At the LDA level, a (1 0 0) slab of GaAu (Pnma) (9.3 Å film) (remark: doubtful: it includes the strain energy of another functional's geometry) shows a specific surface energy of 1.2 J/m2.